{"compound": "hexagonal KLaS2", "space_group": "P63/mmc, no. 194", "method": "r2SCAN with spin–orbit coupling", "valence-band spin splitting [meV]": 0.00, "spin-splitting coefficient αVB [eV Å]": 0.00, "spin splitting of the conduction band [meV]": 0.00, "conduction-band spin-splitting constant α [eV Å]": 0.00}
{"compound": "C9H8O4S", "space_group": "P-1", "method": "r2SCAN with spin–orbit coupling", "valence-band spin splitting [meV]": 0.00, "spin-splitting coefficient αVB [eV Å]": 0.00, "spin splitting of the conduction band [meV]": 0.00, "conduction-band spin-splitting constant α [eV Å]": 0.00}
{"compound": "CeAg3Cl7", "space_group": "Cm", "method": "r2SCAN with spin–orbit coupling", "valence-band spin splitting [meV]": 15, "spin-splitting coefficient αVB [eV Å]": 0.17, "spin splitting of the conduction band [meV]": 13}
{"compound": "monoclinic CuGeSbO5", "space_group": "C2/c, no. 15", "method": "r2SCAN with spin–orbit coupling", "valence-band spin splitting [meV]": 0.00, "spin-splitting coefficient αVB [eV Å]": 0.00, "spin splitting of the conduction band [meV]": 0.00, "conduction-band spin-splitting constant α [eV Å]": 0.00}
{"compound": "triclinic BiZrCl2", "space_group": "P-1, no. 2", "method": "r2SCAN with spin–orbit coupling", "valence-band spin splitting [meV]": 0.00, "spin-splitting coefficient αVB [eV Å]": 0.00, "spin splitting of the conduction band [meV]": 0.00, "conduction-band spin-splitting constant α [eV Å]": 0.00}
{"compound": "KNaThCl6", "space_group": "P-31c", "method": "r2SCAN with spin–orbit coupling", "valence-band spin splitting [meV]": 0.00, "spin-splitting coefficient αVB [eV Å]": 0.00, "spin splitting of the conduction band [meV]": 0.00, "conduction-band spin-splitting constant α [eV Å]": 0.00}
{"compound": "orthorhombic CsLaTeBr2", "space_group": "Cmcm, no. 63", "method": "r2SCAN with spin–orbit coupling", "valence-band spin splitting [meV]": 0.00, "spin-splitting coefficient αVB [eV Å]": 0.00, "spin splitting of the conduction band [meV]": 0.00, "conduction-band spin-splitting constant α [eV Å]": 0.00}
{"compound": "Cs2As2OF10", "space_group": "P21/m", "method": "r2SCAN with spin–orbit coupling", "valence-band spin splitting [meV]": 0.00, "spin-splitting coefficient αVB [eV Å]": 0.00, "spin splitting of the conduction band [meV]": 0.00, "conduction-band spin-splitting constant α [eV Å]": 0.00}
{"compound": "cubic Li3NbO4", "space_group": "I-43m, no. 217", "method": "r2SCAN with spin–orbit coupling", "valence-band spin splitting [meV]": 1, "spin splitting of the conduction band [meV]": 0.00}
{"compound": "orthorhombic Ra2SrTi3O9", "space_group": "Cmm2, no. 35", "method": "r2SCAN with spin–orbit coupling", "valence-band spin splitting [meV]": 0.00, "spin splitting of the conduction band [meV]": 0.00}
{"compound": "triclinic C6H24N4O8", "space_group": "P-1, no. 2", "method": "r2SCAN with spin–orbit coupling", "valence-band spin splitting [meV]": 0.00, "spin-splitting coefficient αVB [eV Å]": 0.00, "spin splitting of the conduction band [meV]": 0.00, "conduction-band spin-splitting constant α [eV Å]": 0.00}
{"compound": "triclinic C13H18N4O3S", "space_group": "P-1, no. 2", "method": "r2SCAN with spin–orbit coupling", "valence-band spin splitting [meV]": 0.00, "spin-splitting coefficient αVB [eV Å]": 0.00, "spin splitting of the conduction band [meV]": 0.00, "conduction-band spin-splitting constant α [eV Å]": 0.00}
{"compound": "orthorhombic Pb3O2(CO3)", "space_group": "Pnma, no. 62", "method": "r2SCAN with spin–orbit coupling", "valence-band spin splitting [meV]": 0.00, "spin-splitting coefficient αVB [eV Å]": 0.00, "spin splitting of the conduction band [meV]": 0.00, "conduction-band spin-splitting constant α [eV Å]": 0.00}
{"compound": "monoclinic SbOCl", "space_group": "C2/m, no. 12", "method": "r2SCAN with spin–orbit coupling", "valence-band spin splitting [meV]": 0.00, "spin-splitting coefficient αVB [eV Å]": 0.00, "spin splitting of the conduction band [meV]": 0.00, "conduction-band spin-splitting constant α [eV Å]": 0.00}
{"compound": "BaCeMoN4", "space_group": "P21/m", "method": "r2SCAN with spin–orbit coupling", "valence-band spin splitting [meV]": 0.00, "spin-splitting coefficient αVB [eV Å]": 0.00, "spin splitting of the conduction band [meV]": 0.00, "conduction-band spin-splitting constant α [eV Å]": 0.00}
{"compound": "tetragonal In2PoS4", "space_group": "I4/m, no. 87", "method": "r2SCAN with spin–orbit coupling", "valence-band spin splitting [meV]": 0.00, "spin-splitting coefficient αVB [eV Å]": 0.00, "spin splitting of the conduction band [meV]": 0.00, "conduction-band spin-splitting constant α [eV Å]": 0.00}
{"compound": "orthorhombic Ba3(BO3)2", "space_group": "Pnnm, no. 58", "method": "r2SCAN with spin–orbit coupling", "valence-band spin splitting [meV]": 0.00, "spin-splitting coefficient αVB [eV Å]": 0.00, "spin splitting of the conduction band [meV]": 0.00, "conduction-band spin-splitting constant α [eV Å]": 0.00}
{"compound": "MgSiO3 post-perovskite", "space_group": "Cmcm, no. 63", "method": "r2SCAN with spin–orbit coupling", "valence-band spin splitting [meV]": 0.00, "spin-splitting coefficient αVB [eV Å]": 0.00, "spin splitting of the conduction band [meV]": 0.00, "conduction-band spin-splitting constant α [eV Å]": 0.00}
{"compound": "monoclinic LiSr2LaTe4", "space_group": "P2/m, no. 10", "method": "r2SCAN with spin–orbit coupling", "valence-band spin splitting [meV]": 0.00, "spin-splitting coefficient αVB [eV Å]": 0.00, "spin splitting of the conduction band [meV]": 0.00, "conduction-band spin-splitting constant α [eV Å]": 0.00}
{"compound": "monoclinic Rb2HAsO4·2H2O", "space_group": "P21/c, no. 14", "method": "r2SCAN with spin–orbit coupling", "valence-band spin splitting [meV]": 0.00, "spin-splitting coefficient αVB [eV Å]": 0.00, "spin splitting of the conduction band [meV]": 0.00, "conduction-band spin-splitting constant α [eV Å]": 0.00}
{"compound": "monoclinic In3AsSe3", "space_group": "Cm, no. 8", "method": "r2SCAN with spin–orbit coupling", "valence-band spin splitting [meV]": 3, "spin splitting of the conduction band [meV]": 1, "conduction-band spin-splitting constant α [eV Å]": 0.23}
{"compound": "trigonal KLiPbF6", "space_group": "P-31c, no. 163", "method": "r2SCAN with spin–orbit coupling", "valence-band spin splitting [meV]": 0.00, "spin-splitting coefficient αVB [eV Å]": 0.00, "spin splitting of the conduction band [meV]": 0.00, "conduction-band spin-splitting constant α [eV Å]": 0.00}
{"compound": "monoclinic Tl2Cd(TeO3)2", "space_group": "C2/m, no. 12", "method": "r2SCAN with spin–orbit coupling", "valence-band spin splitting [meV]": 0.00, "spin-splitting coefficient αVB [eV Å]": 0.00, "spin splitting of the conduction band [meV]": 0.00, "conduction-band spin-splitting constant α [eV Å]": 0.00}
{"compound": "C13H14FNO6", "space_group": "P-1", "method": "r2SCAN with spin–orbit coupling", "valence-band spin splitting [meV]": 0.00, "spin-splitting coefficient αVB [eV Å]": 0.00, "spin splitting of the conduction band [meV]": 0.00, "conduction-band spin-splitting constant α [eV Å]": 0.00}
{"compound": "rhombohedral Ra2CuO2Cl", "space_group": "R-3m, no. 166", "method": "r2SCAN with spin–orbit coupling", "valence-band spin splitting [meV]": 0.00, "spin-splitting coefficient αVB [eV Å]": 0.00, "spin splitting of the conduction band [meV]": 0.00, "conduction-band spin-splitting constant α [eV Å]": 0.00}
{"compound": "KCdAsO4", "space_group": "R-3", "method": "r2SCAN with spin–orbit coupling", "valence-band spin splitting [meV]": 0.00, "spin-splitting coefficient αVB [eV Å]": 0.00, "spin splitting of the conduction band [meV]": 0.00, "conduction-band spin-splitting constant α [eV Å]": 0.00}
{"compound": "monoclinic C16H15BrN2O2", "space_group": "Cc, no. 9", "method": "r2SCAN with spin–orbit coupling", "valence-band spin splitting [meV]": 0.00, "spin splitting of the conduction band [meV]": 0.00}
{"compound": "trigonal RbAgSO4", "space_group": "P31c, no. 159", "method": "r2SCAN with spin–orbit coupling", "valence-band spin splitting [meV]": 1, "spin splitting of the conduction band [meV]": 0.00}
{"compound": "triclinic C15H13NO2", "space_group": "P-1, no. 2", "method": "r2SCAN with spin–orbit coupling", "valence-band spin splitting [meV]": 0.00, "spin-splitting coefficient αVB [eV Å]": 0.00, "spin splitting of the conduction band [meV]": 0.00, "conduction-band spin-splitting constant α [eV Å]": 0.00}
{"compound": "monoclinic Rb2TlInCl4", "space_group": "P2/m, no. 10", "method": "r2SCAN with spin–orbit coupling", "valence-band spin splitting [meV]": 0.00, "spin-splitting coefficient αVB [eV Å]": 0.00, "spin splitting of the conduction band [meV]": 0.00, "conduction-band spin-splitting constant α [eV Å]": 0.00}
{"compound": "monoclinic ordered Sn0.5Ge0.5F3", "space_group": "C2/m, no. 12", "method": "r2SCAN with spin–orbit coupling", "valence-band spin splitting [meV]": 0.00, "spin-splitting coefficient αVB [eV Å]": 0.00, "spin splitting of the conduction band [meV]": 0.00, "conduction-band spin-splitting constant α [eV Å]": 0.00}
{"compound": "InSn2I5", "space_group": "I4/mcm", "method": "r2SCAN with spin–orbit coupling", "valence-band spin splitting [meV]": 0.00, "spin-splitting coefficient αVB [eV Å]": 0.00, "spin splitting of the conduction band [meV]": 0.00, "conduction-band spin-splitting constant α [eV Å]": 0.00}